Q: What does HSE06 give for a Si dangling bond (backed by three O) near the interface of SiO2 on Si(001) (3.1 Å into the amorphous SiO2 from interface 1, total charge 0, reaction: Si• + NH3 → Si-NH2 + H) (remark: one path at one site in one model; the bonds that change differ from those named; the products have a lower arrangement; not checked against measurements)?
A: The E$_{FS}$ relative to neutral DB + NH$_{3}$(g) is -0.18 eV.